Simulation summary

| Compound | Space group | System | Functional | Remark | Result |
|---|---|---|---|---|---|
| a-In–Ga–Zn–O with cation ratio In:Ga:Zn = 2:1:2 | - | Zn atom (bonded to 4 O; 3.73 Å from the defect) at an O vacancy holding one H (charge +1; as H on metal; the missing O was bonded to 3 In and 1 Ga; nearest metals Ga at 1.8 Å, In at 2.4 Å, In at 2.5 Å, In at 2.5 Å and Ga at 3.6 Å) | r2SCAN | not checked against measurements; a learned potential made the glass; without the cell's charged background, about 0.2 eV higher per unit of positive charge; with the core hole its sign may differ | Zn 1s BE shift (initial state only) vs. mean Zn BE of the defect-free film -0.04 eV; defect-induced initial-state shift in the Zn 1s binding energy of the same atom 0.00 eV |
| InGaZnO4 | #10 | point defect Ag_Ga, ordered cation distribution, stable (not metastable) configuration for each charge state | r2SCAN | not checked against measurements | minimum principal component of the elastic dipole tensor for q = 0 (positive = expansive) 4.7 eV; median of the three elastic dipole tensor eigenvalues for the defect with charge 0 (positive when the crystal tends to expand) 9.9 eV; highest principal component of the elastic dipole tensor, P_max (charge state 0, positive for expansion of the host) 11.2 eV |
| bare Al(111) surface | - | intact adsorbed EtOH, adsorbed at a surface density of 0.91 × 10¹⁴ per cm² | r2SCAN on r2SCAN+rVV10 geometries | - | surface work function in the presence of the adsorbate 3.16 eV |
| clean GaN(11-20) surface | - | reaction Mg(C5H5)2(g) → MgC5H5* + C5H5* (dissociative adsorption; MgC5H5 goes to the Ga atom and C5H5 to the N atom) at two top atoms that surface each other across a trough (bare Ga and bare N), in-plane supercell area 1.14 nm² | RPBE//r2SCAN+rVV10 | r2SCAN+rVV10 missed its lab check on barriers; a higher saddle may lie on the way; a lower path may exist; crowded by its periodic images; one fragment hasn't reached its own site; the saddle covers only a later part of the step | barrier height referenced to the adsorbed state 2.72 eV; transition-state energy relative to the separated reactants 2.76 eV; reverse activation energy 1.43 eV; max(Ej − Ei) over all states i and later states j of the reaction path 2.76 eV |
| breaking of the germanium–germanium bond in Ge(SiH3)2(OH)-GeH3 (a molecular model of SiGe) by the OH⁻ ion in water | - | extra explicit waters: 3, etchant: 1 M, mechanism: associative | ωB97M-V/SMD//B3LYP-D4 | this method missed its lab check; ωB97M-V's barriers for Ge and SiGe are far above those from measured etch rates | Δ‡G at 25 °C (greatest increase from the reactants or any preceding local minimum) 91.9 kJ mol⁻¹; log10 of the reaction rate per bond in 1/s from the Eyring equation at 25 °C with 1 M etchant -3.3; log10 of the bimolecular Eyring rate constant per bond (L mol⁻¹ s⁻¹, 25 °C, dilute limit) -3.3 |
| bare Mo(110) | - | reaction [C6H5N]H* + InMe3 → [C6H5N]InMe2* + CH4 (InMe3 = trimethylindium) at a full inhibitor layer of aniline (bound by aniline → C6H6N* + ½ H2; 2.6 per nm²), 1.54 nm² cell | r2SCAN+rVV10 | - | d(H–C) of the reacting pair at the TS 1.46 Å; d(In–N) of the reacting pair at the TS 2.33 Å; d(N–H) of the reacting pair at the TS 1.35 Å; d(In–C) of the reacting pair at the TS 2.45 Å |
| dimerized silicon (100)-(2×1) whose dimers each carry one hydrogen atom and one NH2 group, the latter always on the same side of the row | - | reaction N-H* + AlMe3 → N-AlMe2* + CH4 (first ligand exchange), A_cell = 1.18 nm² | transition-state theory on HSE06-D3(BJ)//r2SCAN+rVV10 with a CCSD(T) cluster correction | r2SCAN+rVV10 missed its lab check on barriers | common logarithm of the reaction rate in s⁻¹ per open site under 1 Torr of reactant gas at 300 °C 0.3; common logarithm of the reaction rate in s⁻¹ per open site under 1 Torr of reactant gas at 400 °C 0.2; log10 of the first-order rate constant in s⁻¹ for barrier crossing from the adsorbed state at 100 °C -3.5; log10 of the first-order rate constant in s⁻¹ for barrier crossing from the adsorbed state at 200 °C -0.1; log10 of the first-order rate constant in s⁻¹ for barrier crossing from the adsorbed state at 300 °C 2.2; log10 of the first-order rate constant in s⁻¹ for barrier crossing from the adsorbed state at 400 °C 3.8 |
| single gas-phase pair of neutral F and Br atoms | - | lowest-energy state found, zero impact parameter, as a function of c.m. collision energy | scalar-relativistic Hartree-Fock | not checked against measurements | closest-approach distance at 1 eV 1.478 Å; closest-approach distance at 3 eV 1.384 Å; closest-approach distance at 10 eV 1.232 Å; closest-approach distance at 30 eV 1.059 Å; closest-approach distance at 100 eV 0.849 Å; closest-approach distance at 300 eV 0.646 Å |